Ba3La3AlGa2Si3 (space group C2) / mBEEF / density of states within about 0.4 eV of the Fermi level: 0.554 states/eV per atom
cobalt zirconium germanide Co2ZrGe2 (space group I4/mmm), biaxially strained by -1.6% in the (110) plane / r²SCAN / volume: 14 Å³/atom